formula & space group & method & highest zone-centre vibration of the computed cell [cm⁻¹] & energy of mixing from Sr2NF and Ca2NF in the Fd-3m structure [meV/atom] \\
\hline
monoclinic Sr$_{3}$Ca$_{5}$N$_{4}$F$_{4}$ & Cm & DFT (r2SCAN) & 506.8 & 22.06 \\